single Co adatom at an A step (with a square microfacet) of Au(111); transition-state theory on PBEsol with r2SCAN+rVV10's prefactor (remark: the same calculation in r2SCAN+rVV10 missed its lab check on barriers); intralayer hop rate per path on the terrace, 25 °C 2.3e+10 s⁻¹; intralayer hop rate per path on the terrace, 100 °C 5.5e+10 s⁻¹